Simulation summary

Compound	Symmetry	Functional	Calculated E$_{gap}$ [eV]
Pb4SSeTe2	#139	HSE06	0.7